Simulation summary

Ga2O3(01-12) (R-3c) deposited on 4H SiC(11-20) was studied in r2SCAN+rVV10 with HSE06 band edges, where its ΔEv (film relative to the substrate) equals -2.31 eV and its ΔEc (film relative to the substrate) equals -0.82 eV. SiO2(0001) (quartz structure) covered by Pd(111) was studied in r2SCAN+rVV10 with HSE06 band edges, where its Schottky barrier to the conduction band equals 2.97 eV. In experiments on Pd on SiO2 (amorphous), the Schottky barrier for electrons is 4.2 eV (film).